Calculated properties

| compound | space group | system | method | remark | calculated gap between the highest occupied and lowest unoccupied levels [eV] |
|---|---|---|---|---|---|
| Ti<sub>3</sub>Ni<sub>4</sub>Si<sub>4</sub> | C2/m, #12 | Hf-on-Ti substitution (Hf<sub>Ti</sub>) (6-fold site), 1 in 9 | HSE06 | - | 0.000 |
| In<sub>2</sub>GaAlN<sub>4</sub> | P-42m, #111 | Pb-on-Ga substitution (Pb<sub>Ga</sub>), 1 in 4 | MVS | - | 0.000 |
| Sn<sub>2</sub>GeSi<sub>2</sub> | P-1, #2 | In-on-Ge substitution (In<sub>Ge</sub>), 1 in 6 | HSE06 | - | 0.000 |
| Ca2LaRuO6 | R-3 | Fe_Ru, 1 in 4 | PBEsol | doubtful: the moment doesn't fit the electron count, so bands are partly filled on this k-mesh | 0.000 |